First-principles data

monoclinic Pt2BaSb2 (space group P2_1/m, monoclinic) by DFT (r2SCAN) -> real part of the dielectric function at 633 nm -2.7, dielectric loss factor ε″ at 633 nm wavelength 11